DFT results

Calculations on the (001) surface of CaMnF6 (Fm-3m) (4.0 Å film) with HSE06 hybrid DFT yield a calculated VBM–CBM gap of 4.41 eV.

Calculations on the (010) surface plane of AgSr2 (C2/m) (slab thickness = 8.6 Å) with HSE06 hybrid DFT yield a calculated VBM–CBM gap of 0.00 eV.

Calculations on the (111) surface of UIr3 (Pm-3m) (4.6 Å film) with LDA+SOC yield a calculated VBM–CBM gap of 0.00 eV. In experiments on bulk UIr3 (AuCu3 type, Pm-3m), the band gap is 0 eV (a metal, no gap).

With HSE06 hybrid DFT, we obtain for the (110) surface of MgSc3Ru2 (P4/mmm) (6.8 Å film) a calculated VBM–CBM gap of 0.00 eV.

Calculations on the (100) surface plane of AgCu9 (C2/m) (slab thickness = 4.0 Å) with HSE06 hybrid DFT yield a calculated VBM–CBM gap of 0.00 eV.

With HISS+SOC, we obtain for the (010) surface plane of ordered In0.5Al0.5P0.5Sb0.5 (Cc) (slab thickness = 12.7 Å) a calculated VBM–CBM gap of 1.69 eV.

Calculations on the (110) surface plane of BGaTa4 (P4/mcc) (slab thickness = 8.5 Å) with HSE12 yield a calculated VBM–CBM gap of 0.00 eV.

Calculations on Y2CdZnAs2O2 (P-4m2) with r²SCAN+D3(BJ)-ATM yield a calculated VBM–CBM gap of 1.50 eV.